Calculated properties

Compound	Space group	Case	Theory	c-axis lattice thermal conductivity at 300 K from the Boltzmann transport equation with r2SCAN+U [W m⁻¹ K⁻¹]
CuBe4O4F	R-3m	temperature: 300, grain: 20	r²SCAN+U	41.00